compound, space group, system, method, remark, result
bare Ag(111), -, "ordered monolayer of the phosphonic acid C6H7O3P (R-PO(OH)2 → RPO3H* + ½ H2, R = phenyl), 3.97 molecules per nm², 2 per cell", optB88-vdW on rev-vdW-DF2 geometries, this kind of calculation missed its lab check; such changes were mostly too negative; noisy by about 0.05 eV, change in work function on coating -0.62 eV
OH on a bare zinc-blende-phase ZnS(110) slab, -, "undissociated, 0.82 molecules/nm²", r2SCAN+rVV10, "the gap nearly closes, so it's sensitive to the cell and method", deformation energy of the surface 1.55 eV; deformation energy of the adsorbate 0.00 eV; interaction energy of the deformed adsorbate and surface -2.79 eV; nonlocal dispersion term of the adsorption energy -0.10 eV; zero-point energy change on adsorption 0.14 eV; highest harmonic wavenumber of the adsorbate 3625 cm-1
gas-phase dissociative ionization e⁻ + NiCl2(tmeda) → NiCl(tmeda)⁺ + Cl + 2 e⁻, -, tmeda: tetramethylethylenediamine, r2SCAN-D4//ωB97X-D3(BJ), not checked against measurements, thermochemical threshold energy at 0 K 9.67 eV
3C-SiC (space group F-43m) with 1.56% of the Si atoms replaced by B (7.6×10²⁰ cm⁻³), -, "without spin-orbit coupling, periodic arrangement of neutral dopant atoms, undoped bulk r2SCAN cell dimensions", DFT-r2SCAN, not checked against measurements, "band velocity relative to the undoped band's (corrected for the array's band folding, at the Fermi surface) 0.97; spectral weight kept by the unfolded band (at the Fermi surface) 92 %; share of the band on B (at the Fermi surface) 1.4 %; share of the band on the replaced atom before doping (at the Fermi surface) 0.4 %"
surface reaction RuCl4* → RuCl3* + Cl* on aluminum-terminated RuAl(100) precovered with 2.8 CH3CH(CH2)CH3/nm², -, supercell area of 1.07 nm², harmonic transition-state theory on RPBE//rev-vdW-DF2, "may be too fast, as any rise to the separated fragments isn't counted", "log10 of the reaction probability per collision from the gas (300 °C, if the layer doesn't block it) 0.0"
beta-Ga2O3, C2/m, "Be on Ga's site next to Ti on Ga's site, charge +1, spin 1/2, on the Ga site with 4 O at a mean 1.84 Å and the Ga site with 6 O at a mean 2.00 Å, about Cs symmetry, nucleus: Ti with 6 O at 1.87 to 2.10 Å, part of the defect, 3.51 Å from the atom with the most spin", DD-PBE0 on HSE06 geometries, not checked against measurements, quadrupole coupling eQVzz/h of ⁴⁷Ti 21.1 MHz
"OH/H2O-terminated GaN(0001) (3:1, one ligand on every top Ga) after HCl adsorption at 3.8 nm⁻²", -, "removal of one surface atom as GaCl3(g), 1.05 nm² supercell", RPBE//r2SCAN+rVV10, "not checked against measurements; a rebuilt layer, which a real surface needn't reach; an upper bound; the polar slab has an unscreened field; the starting surface has a lower form", "removal energy (at the easiest site found, with any ligands taken from the surface) 2.46 eV"
"In_Mg-doped MgZnO2 (Pmc2_1, 3.12% of Mg sites, 6.6×10^20 cm^-3)", -, "ordered alloy, periodic dopants in charge state q = 0, undoped lattice parameters from r2SCAN, w/o SOC", TASK on r2SCAN geometries, the same calculation in HSE06 missed its lab check, calculated change in the band gap on doping (between the host-like band edges) -0.252 eV
non-crystalline In–Ga–Zn oxide with [In]:[Ga]:[Zn] = 2:1:3, -, "In atom (neighbours O at 2.11, 2.20, 2.20, 2.26, 2.31 and 2.34 Å; nearest metal Zn at 3.20 Å; 4.17 Å from the defect) at an O vacancy with one H 2.9 Å away (charge 0; as H on metal; the missing O was bonded to 3 In; the metals nearest to the vacant site are In at 2.1 Å, In at 2.5 Å, In at 2.6 Å, Ga at 2.7 Å and Ga at 3.1 Å)", DFT-r2SCAN, not checked against measurements; a learned potential made the glass; the structure isn't a minimum in HSE06; it may ionize in a larger cell; this method's Ga and In couplings were 30 to 70% too small in two measured radicals; the isotropic part lacks core polarization; this form is never the stable one in HSE06, isotropic ¹¹⁵In hyperfine coupling 164 MHz; principal ¹¹⁵In hyperfine value (smallest in size) 162 MHz; principal ¹¹⁵In hyperfine value (middle in size) 162 MHz; principal ¹¹⁵In hyperfine value (largest in size) 168 MHz
bare Ti(0001) substrate, -, "ordered monolayer of the amine C6H7N (R-NH2 → RNH2*, R = phenyl)", r2SCAN+rVV10 on rev-vdW-DF2 geometries, "this kind of calculation missed its lab check; r2SCAN+rVV10's magnetism here may be an artefact; at one density or more, not every molecule is bonded to the surface; at one density or more, a ring has leant over, and binds through its carbons; at one density or more, without spin, though the layer may be magnetic", "packing density with the lowest energy per molecule (out of 3.37, 3.85 and 4.49) 3.37 molecules/nm²"
"Mn_3 on Ru(0001)-(2×2)-O (0.25 ML, hcp sites)", -, "lowest total energy among the structures sampled, no cluster-surface reaction", RPBE, the same calculation in r2SCAN+rVV10 missed its lab check; rests on an intact structure that is metastable against reacting with the surface, binding energy per atom against isolated adatoms (positive if bound) 0.27 eV; energy to detach one atom as an isolated adatom 0.42 eV; binding energy per atom against free atoms (positive if bound) 2.80 eV
cubic Y2O3, Ia-3, "vacancy of Y next to interstitial H, charge -1, spin 1/2, on the Y site with 6 O at a mean 2.28 Å, about C1 symmetry, nucleus: Y with 6 O at 2.12 to 2.39 Å, 2.39 Å from the atom with the most spin", PBEsol on HSE06 geometries, this charge is never the stable one, net spin on the atom (in its Voronoi cell) -0.007 electrons
α-quartz SiO2, P3221, "F on O's site next to Zr on Si's site, charge 0, spin 1/2, about C1 symmetry", DD-PBE0 on HSE06 geometries, this charge is never the stable one, net spin on all the F atoms 0.10 electrons; net spin on all the O atoms 0.22 electrons; net spin on all the Si atoms 0.18 electrons; net spin on all the Zr atoms 0.50 electrons
"Si(111), with one OH on each top Si atom", -, "etch step (*Si)3Si(OH) + H2O(g) + H2O(g) → (*Si)2Si(OH)2 + *SiH + H2O(g) (H2O breaking the Si-Si back bond, with a second H2O as the proton's relay), 1.15 nm² cell", r2SCAN+rVV10, -, zero-point correction to the co-adsorption energy of both molecules before reaction 0.25 eV; zero-point correction to the reaction energy (from the separated reactants to the separated products) 0.03 eV
the gas-phase protolysis HfCl3F + HCl → HfCl4 + HF, -, -, r2SCAN-D4//ωB97X-D3(BJ), the same calculation in ωB97M-V missed its lab check on activation energies; the saddle lies below the separated products, "activation enthalpy at 298 K (from separated reactants, singlet path) 9.9 kJ/mol"
adsorbate-free Rh(111), -, "C atom (in CH3; bonded to 3 H, and to 3 Rh of the surface; one of 2 alike) of the adsorbed product of the step AlMe2* → AlMe* + Me* (earlier: AlMe3 monomer dissociates at its bond to Me), coverage 1.01 × 10¹⁴ cm⁻²", r2SCAN ΔSCF on r2SCAN+rVV10 geometries, "its lab check passed, but had no case like this; the product may have lower forms", "core-level C 1s binding energy (from the Fermi level, calibrated to one measured line) 284.04 eV"